RPBE gives rhombohedral AgAl (R-3m) a density of states within about 0.2 eV of the Fermi level of 0.343 states/eV per atom.
PW91 gives the (010) facet of monoclinic B2FeNi (P2_1/m) (t_film = 9.0 Å) (remark: doubtful) a density of states within about 0.2 eV of the Fermi level of 0.451 states/eV per atom.